DFT results

Q: What does r2SCAN+rVV10 give for the etch step (*O)3Hf(OH) + HF(g) → (*O)3HfF + H2O(g) (HF replacing OH; Hf in place of the reacting Si atom) on OH-terminated SiO<sub>2</sub>(101) (α-cristobalite, single silanols, 4.9 OH nm⁻²) (computational cell spanning 1.63 nm² in the surface plane)?
A: The highest occupied level of the slab relative to the vacuum level before reaction is -8.21 eV, the slab conduction band minimum (CBM) including surface states, relative to vacuum, before reaction is -1.62 eV, the slab HOMO energy vs. vacuum after reaction, with any gas-phase product removed is -8.24 eV and the E<sub>LUMO</sub> − E<sub>vac</sub> of the slab (after the step, any gaseous product desorbed) is -1.60 eV.

Q: What does r2SCAN+rVV10 give for the reaction SiH3Cl(g) → SiH2Cl* + H* (dissociative adsorption) at the two atoms of one dimer (bare Si and bare Si) on otherwise Cl-covered Si(001)-2×1 (2.36 nm² cell) (remark: its k-points omit Γ, so the gap may be too wide)?
A: The highest occupied level of the slab relative to the vacuum level before the reaction is -6.06 eV and the lowest unoccupied orbital energy of the unreacted slab on the vacuum scale is -4.90 eV.